First-principles data

## In3P2As [I-4m2, No. 119], biaxially strained by -0.8% in the (100) plane
PBEsol results
volume: 26.0 Å^3/atom

## PbHfBa2O6 [P4/mmm, No. 123], +4.5% strain applied along the [100] axis
RPBE results
calculated energy band gap: 0.18 eV

## Zn2ScAu [Fm-3m, No. 225]
PBE results
mass density: 9.333 g/cc
average nearest-neighbor distance: 2.782 Å
cell parameter a: 6.425 Å
Sc-site bond length averaged over the 8 nearest neighbours: 2.782 Å

## Ca3AsPO8 [R3m], +3% uniaxial strain along [11-20]
PBEsol results
calculated lowest direct bandgap: 4.295 eV